Calculated properties

compound & symmetry & theory & result \\
\hline
TlFeF3 & Cmmm & r2SCAN+U & conduction-band effective mass 0.48 m0 \\
Na5HgF8 & I-4 & r2SCAN meta-GGA & magnitude of ms(Hg) with SOC 0.31 Bohr magnetons \\
MgAu5Sb & P4/mmm & r2SCAN meta-GGA & main component Vzz of the EFG tensor at Mg -0.11 ×10²¹ V/m²; Mg quadrupolar asymmetry parameter ηQ 0.00; abs(CQ) for Mg 0.505 MHz; highest zero-field quadrupole resonance frequency of the Mg nuclei 0.152 MHz; main component Vzz of the EFG tensor at Sb 8.65 ×10²¹ V/m²; Sb quadrupolar asymmetry parameter ηQ 0.00 \\
LiMn2GeO6 & P1 & r2SCAN+U & calculated Eg^dir 0.97 eV \\